First-principles data

| Crystal | Symmetry | System | Functional | Nearest-neighbour Br–Mg distance, charge state +1 [Å] | Br dopant offset from the lattice site at q = +1 [Å] |
|---|---|---|---|---|---|
| MgZn7Se8 | F-43m, no. 216 | substitutional Br on the Se site (Br_Se), ordered alloy, 16e Wyckoff site, mixed Zn3Mg1 coordination shell, average bond length 2.47 Å | DD-RSH-CAM | 2.57 | 0.02 |